Calculated properties

[r2SCAN with HSE06 band edges] rock-salt barium oxide (Fm-3m), O_{i} defect, in the growth that favours it most (remark: further charges may be stable): defect formation energy at the valence band maximum (q = 0) = 0.78 eV, defect formation energy at the valence band maximum (q = -1) = 3.53 eV, defect formation energy at the valence band maximum (q = -2) = 5.18 eV
[r2SCAN+rVV10 with HSE06 band edges] BiSr4I5 (C2/m), Bi_{i} defect (remark: further charges may be stable): no. of unpaired e⁻ (charge +2) = 1, no. of unpaired e⁻ (charge +1) = 0.00, no. of unpaired e⁻ (charge -1) = 0.00, no. of unpaired e⁻ (charge -3) = 0.00
[r2SCAN meta-GGA] ZnCaO2 (Pna21), (1 1 0)-oriented surface, outermost layer O, subsurface Ca and Ca, from the bulk band edges: IP = 3.72 eV
[HSE06 hybrid DFT] TiScSbO6 (P-31c), (11-20)-oriented surface, outermost layer 2 O, subsurface O, from the bulk band edges: IP = 8.54 eV